DFT results

crystal & symmetry & functional & elastic tensor component C$_{33}$ [GPa] & elastic tensor component C$_{44}$ [GPa] & Hill-averaged Poisson ratio & longitudinal sound velocity v$_l$ (polycrystalline) [km s⁻¹] & polycrystalline transverse sound velocity [km s⁻¹] & elastic-constant Debye temperature T$_D$ [K] \\
\hline
TlMgGaCl$_6$ & P312, No. 149 & vdW-DF2 & 19.88 & 9.60 & 0.324 & 3.209 & 1.638 & 177.9 \\